Calculated properties

[RPBE] diffusion of Ti atoms along the Σ5 (210) symmetric tilt grain boundary ([001] tilt axis) in bcc W (remark: the same calculation in r2SCAN missed its lab check; may depend on the cell's width): migration barrier of the Ti_W–V_W complex in the [001] direction = 2.72 eV, Em of the Ti interstitial/interstitialcy along [1-20] = 2.51 eV